DFT results

compound  symmetry  functional  result
Mg1 N5 Ti4  Immm, no. 71  r2SCAN, quasi-harmonic to first order  r2SCAN-calculated average linear thermal expansivity at T = 300 K 7.9 ppm/K; linear thermal expansivity α averaged from 300 K to 1000 K using the r2SCAN meta-GGA 9.68 ppm/K; thermodynamic Gruneisen parameter γ_th at T = 300 K from the r2SCAN meta-GGA 1.91; r2SCAN thermal pressure coefficient at 300 K 6.15 MPa/K
In1 N2 Ti3  P6_3/mmc, no. 194  r2SCAN  ρ 6.25 g/cm^3; energy relative to the most stable decomposition products 19 meV per atom; cohesive energy per atom 5.78 eV atom⁻¹; electronic density of states at the Fermi level N(E_F) 0.54 per eV per atom
Bi1 Na1 O2  C2/c, no. 15  HSE06  theoretical minimum vertical gap between the valence and conduction bands 2.19 eV; theoretical SOC-corrected band gap 2.21 eV; ρ 6.92 g/cm^3; energy relative to the most stable decomposition products -5 meV per atom
Hf2 Sb3 Sn1  P-4m2, no. 115  Meep, on r2SCAN+rVV10  polarization extinction ratio (PER) of the wire grid at 193 nm 17.3 dB; wire-grid polarizer transmittance at 193 nm 36 %